Simulation summary

When a missing Si atom in hafnon (hafnium silicate) (charge -1, spin 1/2, about C1 symmetry, nucleus: O with 1 O at 1.31 Å and 2 Hf at 2.17 to 2.30 Å, 1.31 Å from the atom with the most spin) is calculated with HSE06 hybrid DFT, the net p-electron spin within the atom's projector augmented-wave sphere is 0.207 electrons. When Mg on the Si site adjacent to a missing N atom in β-silicon nitride (charge 0, spin 1/2, on the N site with 3 Si at a mean 1.73 Å, about Cs symmetry, nucleus: N with 3 Si at 1.69 to 1.77 Å, 4.64 Å from the atom with the most spin) is calculated with HSE06 hybrid DFT (remark: this charge is never the stable one), the net p-electron spin within the atom's projector augmented-wave sphere is 0.032 electrons. We ran HSE06 hybrid DFT on N on the O site adjacent to the Cu interstitial in quartz (silica) (P3_221) (charge -1, spin 1/2, about C1 symmetry, nucleus: O with 2 Si at 1.60 to 1.65 Å, 3.37 Å from the atom with the most spin) (remark: this charge is never the stable one) and found that its net p-electron spin within the atom's projector augmented-wave sphere is 0.011 electrons. We ran HSE06 hybrid DFT on N on O's site in monoclinic HfO2 (P21/c) (charge 0, spin 1/2, on the O site with 3 Hf at a mean 2.08 Å, about C1 symmetry, nucleus: O with 4 Hf at 2.14 to 2.26 Å, 2.95 Å from the atom with the most spin) (remark: this charge is never the stable one) and found that its net p-electron spin within the atom's projector augmented-wave sphere is 0.011 electrons.